DFT results

hafnon (HfSiO₄), hydrogen at an interstitial site adjacent to nitrogen at the oxygen position (Hᵢ–N_{O}), charge +2, C1 symmetry | DFT (r2SCAN) | H...O separation between the hydrogen of the defect and the closest acceptor it points towards: 1.968 angstrom | nitrogen–hydrogen bond distance in the defect center: 1.029 angstrom | total spin magnetic moment: 0 μ_B
monoclinic HfO₂ in P2₁/c, interstitial oxygen adjacent to hydrogen at an interstitial site (Oᵢ–Hᵢ), charge -1, C1 symmetry, atom: the defect's H, with 1 O and 2 Hf as neighbours | DFT (r2SCAN) | H···A distance (A = nearest acceptor faced by O–H, here O): 1.94 angstrom | O···O distance to the nearest acceptor that the O–H bond points toward: 2.88 angstrom | ∠O–H···O (nearest acceptor faced by O–H): 163 °
α-Al2O3 in R-3c, Cl on O's site next to interstitial H, charge +2, C1 symmetry, atom: the defect's H, with 1 O as neighbours | DFT (r2SCAN) | H···A distance (A = nearest acceptor faced by O–H, here O): 1.73 angstrom | O···O distance to the nearest acceptor that the O–H bond points toward: 2.71 angstrom | ∠O–H···O (nearest acceptor faced by O–H): 170 °
alpha-quartz SiO₂ in P3₂21, hydrogen at an interstitial site adjacent to nitrogen at the oxygen position (Hᵢ–N_{O}), charge +1, C1 symmetry | PBEsol at r2SCAN's lattice | H...O separation between the hydrogen of the defect and the closest acceptor it points towards: 2.236 angstrom | nitrogen–hydrogen bond distance in the defect center: 1.042 angstrom